MnPt2Al4 in R-3m by MACE-MPA-0 (machine-learned potential) -> wavenumber of the lowest-lying optical phonon at the Brillouin zone centre (negative if imaginary) 73.84 cm⁻¹